Calculated properties

With HSE06@PBE, we obtain for the (11-20) face of Li2NbBiO6 (lithium niobium bismuth oxide) [R-3, no. 148] (film 5.2 angstroms in thickness) an EA of 5.32 eV.

With HSE06@PBE, we obtain for β-NaFeO2-type zinc germanium nitride (010) (film 6.5 angstroms in thickness) an EA of 4.14 eV.

With HSE06, we obtain for Zn2AsBr (11-20) [R3m, no. 160] (film 6.1 angstroms in thickness) an EA of 3.46 eV.

Calculations on GeSiCSn (11-20) [R3m, no. 160] (film 3.7 angstroms in thickness) with PBE yield an EA of 3.94 eV.

With HSE06@PBE, we obtain for a sheet of HfSSe [P2/m] (1 layer) an EA of 4.75 eV.

Calculations on the (010) face of MgCdZn2Te4 (magnesium cadmium zinc telluride) [Cm, no. 8] (film 6.7 angstroms in thickness) with PBE yield an EA of 3.58 eV.

Calculations on a neutral S vacancy defect (v_S) (next to 3 Bi) in a sheet of BiSnSbS4 (28-atom supercell) with revTPSS yield an EA of 4.99 eV.

With PBE+D3, we obtain for a 2D sheet of Sb4SSeTe4 [Pm, no. 6] (2-layer-thick film) (remark: doubtful) an EA of 4.91 eV.